First-principles data

With CHGNet 0.3.0 (machine-learned potential), we obtain for Fe5Co3 in Im-3m, cubic (-3% isotropic strain within the (111) plane) a strain energy per atom of 18.09 meV per atom and an average in-plane stress (tensile positive) of -8.887 GPa.

Calculations on Mo3InTe3 in P63/m, hexagonal (+3% biaxial strain in (0001), no Poisson relaxation) with PET-OMAD-S (machine-learned potential) yield a strain energy per atom of 8.114 meV per atom and an average in-plane stress (tensile positive) of 1.571 GPa.

Calculations on TaHf4C2N3 in R-3m, rhombohedral (+2.4% biaxial strain in (0001), no Poisson relaxation) with PBEsol (remark: doubtful) yield a strain energy per atom of 25.81 meV per atom.

With rigid-ion Morse (force field), we obtain for ordered Sn0.5Si0.5O2 in Cmmm, orthorhombic (-1% isotropic strain within the (001) plane) a strain energy per atom of 3.147 meV per atom and an average in-plane stress (tensile positive) of -5.058 GPa.

With MACE-MPA-0 (machine-learned potential), we obtain for Fe3Co2Ni7 in Amm2, orthorhombic (ε_[001] = +2%, uniaxial) a strain energy per atom of 3.323 meV per atom and an applied uniaxial stress (σ > 0 for tension) of 4.611 GPa.

With LDA, we obtain for ZrO2 in Pca21, orthorhombic (ε_[100] = -1.2%, uniaxial) a strain energy per atom of 1.709 meV per atom and an applied uniaxial stress (σ > 0 for tension) of -3.882 GPa.

With MACE-MPA-0+D3(BJ) (machine-learned potential), we obtain for Na4RuIrO6 in C2, monoclinic (ε_[100] = +1%, uniaxial) a strain energy per atom of 0.514 meV per atom and an applied uniaxial stress (σ > 0 for tension) of 1.448 GPa.

With PBEsol, we obtain for Ru5Cu2Al7 in P4/mmm, tetragonal (+2.4% biaxial strain in (001), no Poisson relaxation) a strain energy per atom of 19.18 meV per atom and an average in-plane stress (tensile positive) of 9.362 GPa.

Calculations on a sheet of HfSnS2Se2 (+1.5% uniaxial strain along a shortest lattice vector) with MACE-MPA-0 (machine-learned potential) yield a strain energy per atom of 1.702 meV per atom and a uniaxial stress (tension positive) of 0.872 N/m.

With CHGNet 0.3.0+D3(BJ) (machine-learned potential), we obtain for gamma-CuCl (+0.75% isotropic strain within the (110) plane) a strain energy per atom of 0.645 meV per atom and an average in-plane stress (tensile positive) of 0.641 GPa.

With PBE, we obtain for SnSi2Ge3 in Imm2 (+2.4% biaxial strain in the (001) plane, other dimensions held) a strain energy per atom of 11.88 meV per atom and an average in-plane stress (tensile positive) of 3.133 GPa.

Calculations on LaYO3 in P3m1 (+2.4% biaxial strain in the (0001) plane) with PBE yield a strain energy per atom of 12.40 meV per atom and an average in-plane stress (tensile positive) of 5.374 GPa.

With PBE, we obtain for CdInAlO4 in R3m, rhombohedral (ε_[0001] = +1%, uniaxial) a strain energy per atom of 0.673 meV per atom and an applied uniaxial stress (σ > 0 for tension) of 1.817 GPa.

With SCAN, we obtain for WGeSi in Cmcm (+0.8% uniaxial strain along [100]) a strain energy per atom of 1.170 meV per atom and an applied uniaxial stress (σ > 0 for tension) of 3.368 GPa.

Calculations on BaTiGe in P4/nmm, tetragonal (-1.6% isotropic strain within the (001) plane) with SevenNet-l3i5 (machine-learned potential) yield a strain energy per atom of 2.571 meV per atom and an average in-plane stress (tensile positive) of -0.854 GPa.

Calculations on ordered Zr0.25Ti0.75O2 in P-4m2, tetragonal (-3.6% biaxial strain in (110), no Poisson relaxation) with rigid-ion Morse (force field) yield a strain energy per atom of 44.30 meV per atom and an average in-plane stress (tensile positive) of -17.44 GPa.

Calculations on LaAlSi in I41md, tetragonal (-1% isotropic strain within the (001) plane) with PBE yield a strain energy per atom of 1.947 meV per atom and an average in-plane stress (tensile positive) of -1.372 GPa.

Calculations on KSbN2O8 in R-3 (+1.5% biaxial strain in the (0001) plane) with PBE yield a strain energy per atom of 1.909 meV per atom and an average in-plane stress (tensile positive) of 1.735 GPa.

With SevenNet-0 (machine-learned potential), we obtain for YbMg2Bi2 in P-3m1, trigonal (+2.4% isotropic strain within the (0001) plane) a strain energy per atom of 3.784 meV per atom and an average in-plane stress (tensile positive) of 0.810 GPa.

With SevenNet-0 (machine-learned potential), we obtain for Pb3SnRu2O9 in P4/mmm (+0.5% biaxial strain in the (110) plane) a strain energy per atom of 0.431 meV per atom and an average in-plane stress (tensile positive) of 1.042 GPa.

Calculations on ordered W0.5Mo0.5Al5 in P312, trigonal (-1.5% [11-20] uniaxial strain, lateral dimensions fixed) with PET-OMAD-S (machine-learned potential) yield a strain energy per atom of 2.686 meV per atom and an applied uniaxial stress (σ > 0 for tension) of -3.923 GPa.

With PET-OMat-S (machine-learned potential), we obtain for NaH in Fm-3m (+1% biaxial strain in the (001) plane) a strain energy per atom of 0.466 meV per atom and an average in-plane stress (tensile positive) of 0.511 GPa.

With GFN1-xTB (tight binding), we obtain for AgCuHgI4 in P222, orthorhombic (-2% isotropic strain within the (001) plane) a strain energy per atom of 2.818 meV per atom and an average in-plane stress (tensile positive) of -0.640 GPa.

Calculations on A-type Y2O3 in P-3m1 (+3% biaxial strain in the (11-20) plane, other dimensions held) with MACE-MPA-0 (machine-learned potential) yield a strain energy per atom of 21.81 meV per atom and an average in-plane stress (tensile positive) of 7.849 GPa.

With PBE+D3(BJ), we obtain for Cs2ClBr in P4/mmm (+2.4% biaxial strain in the (001) plane) a strain energy per atom of 4.425 meV per atom and an average in-plane stress (tensile positive) of 0.811 GPa.

With PET-OMat-S (machine-learned potential), we obtain for InBi in F-43m (+3% biaxial strain in the (110) plane) a strain energy per atom of 11.35 meV per atom and an average in-plane stress (tensile positive) of 1.525 GPa.

Calculations on GaAlO3 in R32 (-3.6% biaxial strain in the (10-10) plane) with WC (remark: doubtful: it includes the strain energy of another functional's geometry) yield a strain energy per atom of 14.51 meV per atom.

Calculations on zinc-blende CdS (ε_[001] = +3%, uniaxial) with Stillinger-Weber (force field) yield a strain energy per atom of 6.083 meV per atom and an applied uniaxial stress (σ > 0 for tension) of 2.630 GPa.

Calculations on hexagonal-diamond Ge in P63/mmc, hexagonal (+3.6% biaxial strain in (10-10), no Poisson relaxation) with Tersoff (force field) yield a strain energy per atom of 31.95 meV per atom and an average in-plane stress (tensile positive) of 5.814 GPa.

Calculations on PNbS4 in I-4, tetragonal (-1% isotropic strain within the (001) plane) with PBEsol yield a strain energy per atom of 0.147 meV per atom and an average in-plane stress (tensile positive) of -0.097 GPa.

Calculations on In3Ga3As5Sb in Cm, monoclinic (+2.25% [010] uniaxial strain, lateral dimensions fixed) with LDA yield a strain energy per atom of 4.422 meV per atom and an applied uniaxial stress (σ > 0 for tension) of 2.374 GPa.

With rev-vdW-DF2, we obtain for Hf2Zr3S7Se3 in P3m1 (-3% biaxial strain in the (0001) plane) a strain energy per atom of 21.40 meV per atom and an average in-plane stress (tensile positive) of -4.923 GPa.